Simulation summary

α-Si3N4 (P31c, trigonal), ε_[11-20] = -1.5%, uniaxial by GFN1-xTB (tight binding) (remark: doubtful) => harmonic average of the effective mass of holes over crystal directions 2.471 m0